Simulation summary

- trigonal K₂MgCoH₆ (space group P3̄m1, #164): r2SCAN+rVV10 electronic DOS in a window of about ±0.2 eV centered on the Fermi energy 0.296 states/eV per atom
- orthorhombic FeCo₂B (space group Pnma, #62), (100) biaxial strain, ε = +0.5%: PBEsol+DMFT theoretical band gap 0.00 eV